Simulation summary

gaseous SiF(OMe)3⁺, doublet, cation of: fluorotrimethoxysilane | ωB97X-D3(BJ) | θ_max(O–Si–O) 118 deg
gaseous SiH(OMe)3, name: trimethoxysilane | ωB97X-D3(BJ) | θ_max(O–Si–O) 113 deg